| Compound | Case | Method | Average nearest-neighbor distance [Å] | Thickness between the outermost atoms [Å] | Minimum first-shell distance around I [Å] | Maximum first-shell bond length around iodine [Å] |
|---|---|---|---|---|---|---|
| PbMnCl2I2 | two-dimensional crystal, in-plane strain: +2.4%, biaxial | DFT-PBEsol | 2.744 | 3.738 | 2.849 | 3.191 |